Calculated properties

CrC2 (P6/mmm) | SCAN (remark: not the ground state) | calculated E_g: 0.00 eV
aluminium monoxycarbide (R-3m), biaxial ε_∥ = +0.75%, (10-10) plane | evGW0@PBEsol | calculated E_g: 1.90 eV
La4Y2SnSiC2 (I4/mmm) | LAK | calculated E_g: 0.00 eV
PtPd3 (P-6m2), same cell size and shape as PtAu3 | rSCAN | calculated E_g: 0.00 eV
MgAu5As (P4/mmm) | MN15-L | calculated E_g: 0.00 eV
Al2Se2ClBr (Cm) | HISS+SOC | calculated E_g: 4.66 eV
HfPtS2Se2 (P-3m1) | HSE06+D3(BJ) | calculated E_g: 0.56 eV
Sn2Si3C4Ge (P3m1), under uniaxial strain of +0.5% in the [11-20] direction | HSE06 | calculated E_g: 0.00 eV
MgZn3S3Te (Pmn21) | HSE06 | calculated E_g: 3.16 eV
Ba3MoO6 (C2/m), biaxial ε_∥ = -1%, (010) plane | HSE06 | calculated E_g: 3.33 eV
In2Ga3P4Sb (R3m), biaxial ε_∥ = +1.6%, (0001) plane | PBE0 | calculated E_g: 0.95 eV
LiScAlBiO6 (R3) | DD-r²SCANH | calculated E_g: 3.51 eV
ZnCdSn2P3As (P1) | GGA-PBEsol | calculated E_g: 0.33 eV
FeTaSe3 (P21/m) | MS-B86bl (remark: not the ground state) | calculated E_g: 0.00 eV
Pd2CuSn4 (R-3m), P = 4 GPa | HSE06 | calculated E_g: 0.00 eV
Heusler NbCo2Al, [001]–[110] shear strain: +4.5% | TM | calculated E_g: 0.00 eV